Simulation summary

Formula	Space group	Case	Functional	Remark	Result
La4PdAu	P4/mcc	-	r²SCAN	-	La 5d partial density of states at the Fermi level per eV per La atom 0.73; La 4f partial density of states at the Fermi level per eV per La atom 0.069; Pd 4d partial density of states at the Fermi level per eV per Pd atom 0.090; Au 5d partial density of states at the Fermi level per eV per Au atom 0.044
CH$_{7}$N$_{7}$O$_{4}$	P-1	-	r2SCAN+rVV10	-	electron band mass 5.40 m_0
CaLaRu$_{6}$B$_{4}$	Pmmm	99Ru Mössbauer resonance	r²SCAN	-	mean IS (vs. metallic Ru) -0.18 mm/s
WO$_{3}$	R-3c	-	r²SCAN	-	electric field gradient (EFG) V$_{zz}$ at tungsten nuclei -0.75 ×10²¹ V/m²; (V$_{xx}$ − V$_{yy}$)/V$_{zz}$ at the W site 0.00; electric field gradient (EFG) V$_{zz}$ at oxygen nuclei 3.02 ×10²¹ V/m²; (V$_{xx}$ − V$_{yy}$)/V$_{zz}$ at the O site 0.02; O quadrupolar coupling constant C$_{Q}$ (absolute value) 1.87 MHz; highest ν$_{NQR}$(O) 0.561 MHz
ScInTe$_{2}$	R-3m	-	r2SCAN+rVV10	-	B/G 1.50; v$_{l}$ 3.48 km/s; shear wave velocity 2.07 km/s; average sound velocity 2.29 km/s; Debye temperature T$_{D}$ 219 K; minimum phonon thermal conductivity 0.44 W m⁻¹ K⁻¹
ScRhIn$_{2}$	I4/mmm	-	r²SCAN	metallic, and in good metals electrons carry most of the heat	B/G 2.16; v$_{l}$ 4.26 km/s; shear wave velocity 2.28 km/s; average sound velocity 2.54 km/s; Debye temperature T$_{D}$ 281 K; minimum phonon thermal conductivity 0.67 W m⁻¹ K⁻¹
La$_{4}$SbSeS$_{2}$	P2/m	-	r2SCAN+rVV10	-	⟨V$_{Bader}$⟩(La) 23.4 Å3; ⟨V$_{Bader}$⟩(Sb) 40.9 Å3; ⟨V$_{Bader}$⟩(Se) 33.7 Å3; ⟨V$_{Bader}$⟩(S) 29.0 Å3
HfFeSi2	Immm	-	r²SCAN	-	⟨V$_{Bader}$⟩(Hf) 13.0 Å3; ⟨V$_{Bader}$⟩(Fe) 11.9 Å3; ⟨V$_{Bader}$⟩(Si) 15.4 Å3
Nb2VIr9	P4/mmm	-	r²SCAN	-	formation enthalpy -0.6 eV/atom
Y$_{5}$InGe$_{2}$	I4/mcm	-	r²SCAN	-	electric field gradient (EFG) V$_{zz}$ at indium nuclei -2.06 ×10²¹ V/m²; (V$_{xx}$ − V$_{yy}$)/V$_{zz}$ at the In site 0.00; In quadrupolar coupling constant C$_{Q}$ (absolute value) 38.5 MHz; highest ν$_{NQR}$(In) 6.42 MHz; electric field gradient (EFG) V$_{zz}$ at germanium nuclei 3.84 ×10²¹ V/m²; (V$_{xx}$ − V$_{yy}$)/V$_{zz}$ at the Ge site 0.74
Li5AlS4	Pmmn	-	r²SCAN	-	average net Bader charge per Li atom 0.89 e; average net Bader charge per Al atom 2.36 e; average net Bader charge per S atom -1.70 e
half-Heusler HoPtSb	-	-	HSE06	4f levels left out	theoretical E$_{g}$ 0.7 eV
Sr$_{2}$LaCu$_{3}$O$_{7}$	Pmmm	-	r²SCAN	-	formation enthalpy -2.0 eV/atom
C$_{18}$H$_{15}$Cl$_{3}$PSb	P-1	-	r2SCAN+rVV10	-	electric field gradient (EFG) V$_{zz}$ at antimony nuclei -16.4 ×10²¹ V/m²; (V$_{xx}$ − V$_{yy}$)/V$_{zz}$ at the Sb site 0.52; Sb quadrupolar coupling constant C$_{Q}$ (absolute value) 216 MHz; highest ν$_{NQR}$(Sb) 61.8 MHz; electric field gradient (EFG) V$_{zz}$ at phosphorus nuclei -5.26 ×10²¹ V/m²; (V$_{xx}$ − V$_{yy}$)/V$_{zz}$ at the P site 0.07
Mg$_{2}$Au$_{8}$In	Immm	-	r²SCAN	-	Re ε$_{r}$ at 633 nm wavelength -18; imaginary part of the dielectric function at 633 nm 13
Sc$_{3}$CoGa$_{5}$	P-62m	-	r²SCAN	-	electric field gradient (EFG) V$_{zz}$ at scandium nuclei -1.46 ×10²¹ V/m²; (V$_{xx}$ − V$_{yy}$)/V$_{zz}$ at the Sc site 0.77; Sc quadrupolar coupling constant C$_{Q}$ (absolute value) 7.74 MHz; highest ν$_{NQR}$(Sc) 1.55 MHz; electric field gradient (EFG) V$_{zz}$ at cobalt nuclei 1.23 ×10²¹ V/m²; (V$_{xx}$ − V$_{yy}$)/V$_{zz}$ at the Co site 0.00
Ca2Pd3GaAl4	P-4m2	-	r²SCAN	-	electric field gradient (EFG) V$_{zz}$ at calcium nuclei 1.39 ×10²¹ V/m²; (V$_{xx}$ − V$_{yy}$)/V$_{zz}$ at the Ca site 0.38; Ca quadrupolar coupling constant C$_{Q}$ (absolute value) 1.37 MHz; highest ν$_{NQR}$(Ca) 0.289 MHz; electric field gradient (EFG) V$_{zz}$ at gallium nuclei -4.19 ×10²¹ V/m²; (V$_{xx}$ − V$_{yy}$)/V$_{zz}$ at the Ga site 0.00
SrIrGa$_{6}$	P4/mmm	-	r²SCAN	-	average net Bader charge per Sr atom 1.35 e; average net Bader charge per Ir atom -1.40 e; average net Bader charge per Ga atom 0.01 e
Zr$_{3}$IrPt$_{2}$Zn$_{3}$	P-62m	-	r²SCAN	-	bulk modulus B$_{0}$ 139 GPa
Fr$_{2}$CdSe$_{2}$	Ibam	-	r2SCAN+rVV10	-	average net Bader charge per Fr atom 0.78 e; average net Bader charge per Cd atom 0.71 e; average net Bader charge per Se atom -1.13 e
CuZnPu2O8	Cmmm	-	r2SCAN+U	-	number of 3d electrons per copper atom in filled states 9.2; occupied Cu 3d band centre relative to the VBM -2.00 eV; number of 3d electrons per zinc atom in filled states 9.9; occupied Zn 3d band centre relative to the VBM -5.02 eV; number of 6d electrons per plutonium atom in filled states 1.5; occupied Pu 6d band centre relative to the VBM -3.91 eV
SrBeI$_{4}$	P2$_{1}$/m	-	r2SCAN+rVV10	-	theoretical minimum direct band gap 4.12 eV; theoretical E$_{gap}$ with SO coupling 3.81 eV
Ti$_{5}$NbSn$_{3}$	P6$_{3}$/mcm	-	r²SCAN	-	shortest Ti–Sn bond length 2.74 Å; shortest Nb–Nb bond length 2.81 Å; shortest Ti–Ti bond length 2.81 Å
Ba2ZnGa7	P-4m2	-	r²SCAN	-	density of electronic states at ε$_{F}$ 0.31 per eV per atom